Calculated properties

formula	symmetry	system	method	remark	result
H_i in the interfacial region of GeO2 on Ge(001)	-	4.2 Å deep in the Ge from interface 1, bonds to 2 Ge at charge +1 vs. 1 Ge at charge -1	HISS	one site in one model; its rebonding leaves an atom further out short of a bond; the same calculation in HSE06 missed its lab check	effective correlation energy U (charge 0) -0.02 eV
Si2H6 adsorbed on Si(110)-(1×1)-H with monolayer H termination of the top Si atoms	-	non-dissociative adsorption, θ = 0.80 nm⁻²	r2SCAN+rVV10	-	deformation energy of the surface 0.00 eV; deformation energy of the adsorbate 0.00 eV; interaction energy of the deformed adsorbate and surface -0.22 eV; nonlocal dispersion term of the adsorption energy -0.17 eV
gaseous BMe2(PH3)	-	name: dimethyl(phosphine)boron	ωB97X-D3(BJ)	-	B-C distance (center to ligand) 1.589 Å; B-P distance 1.856 Å; C-B-C angle 123 degrees; C-B-P angle 118 degrees
cubic NiAl	No. 221	H substituting for Ni in an off-center position	r2SCAN + defect scattering theory	not checked against measurements	residual resistivity in the dilute limit 5.33 μΩ cm per at.%
amorphous Al2O3 with 7.2 OH/nm²	-	MoOCl4 adsorbed on a full inhibitor layer of acetylacetone (enol) (bound by Hacac + OH* → C5H7O2* + H2O; 3.6 per nm²), at a gas pressure of 10 Pa, in a 1.11 nm² simulation cell	transition-state theory on HSE06-D3(BJ)//r2SCAN+rVV10	not checked against measurements; one patch of a glass that a learned potential made; the adsorbed precursor is ionized, so this holds only at about one per cell; the slab has a lower form; with estimated vibrations	log10 of the equilibrium fractional coverage by the intact molecule, ignoring reactions (400 °C) -5.9
reaction Si2* → 2 Si* on Si-terminated NiSi2(111)	-	-	harmonic transition-state theory on optB88-vdW//rev-vdW-DF2	the same calculation in rev-vdW-DF2 missed its lab check on barriers; an adsorbate's atoms are at most weakly bonded to each other	log10 of the forward rate constant in s⁻¹ (200 °C) 12.3; log10 of the forward rate constant in s⁻¹ (300 °C) 12.3; log10 of the forward rate constant in s⁻¹ (400 °C) 12.3
HfF4 (100)	-	reaction Hf* + 4 F* + 3 Sn(acac)2(g) → Hf vacancy + HfF(acac)3(g) + 3 SnF(acac)(g) at a top Hf atom (originally bonded to 6 F), 1.52 nm² surface cell	ωB97M-V//r2SCAN+rVV10	r2SCAN+rVV10 missed its lab check on which materials etch	overall reaction energy per atom removed 2.68 eV
amorphous Si3N4 film surface with NH2 and NH site densities of 4.3 and 4.3 nm⁻², respectively	-	RuO4 adsorbed on a full inhibitor layer of acetic acid (bound by AcOH + NH2* → C2H3O2* + NH3; 4.3 per nm²), 1.16 nm² supercell	r2SCAN+rVV10	not checked against measurements; one patch of a glass that a learned potential made; the slab has a lower form	molecular adsorption energy (negative if bound) -0.66 eV
monoclinic HfO2	P21/c	interstitial H next to interstitial H, net spin 1 μB at charge +1 and 0 μB at charge 0, in a metastable form at charge +1	DD-r2SCAN	one charge is never the lowest (negative U); one vibration describes it poorly; from an extrapolated curve; such values missed their lab check	Huang Rhys factor (charge +1, from the geometry of charge 0) 24
Ca2HfO4 (Ruddlesden-Popper)	-	stress-free, space group Pbca, the ideal Ruddlesden-Popper cell's axes a ≤ b	DFT-LDA	not checked against measurements	mean bond angle at the anions that join octahedra 146.7 degrees; largest deviation of a cell angle from 90° 1.5 degrees
Cu3Pt	Pm-3m	slip by 1/2[1-10] on (111), between atomic planes 2.13 Å apart	PBEsol on r2SCAN geometries	not checked against measurements	unstable stacking fault energy (relaxed only along the normal) 645 mJ/m²; fault energy after the whole slip (relaxed only along the normal) 69.7 mJ/m²
Si-terminated fluorite CoSi2(210) with a flat, clean surface	-	smallest surface unit cell	LAK + Boltzmann transport	the same calculation in r2SCAN missed its lab check on pure metals	diffuseness 1 - p of electron scattering (share of drift momentum lost, 0 if specular) 0.793; added resistivity times thickness per surface of a thick film (averaged over current directions) 13.65 μΩ cm nm; added resistivity times thickness per surface of a thick film (current along [001]) 10.40 μΩ cm nm; added resistivity times thickness per surface of a thick film (current along [1-20]) 16.92 μΩ cm nm; diffuseness 1 - p of electron scattering (share of drift momentum lost, 0 if specular) (before relaxation) 0.769; added resistivity times thickness per surface of a thick film (if it were fully diffuse) 17.20 μΩ cm nm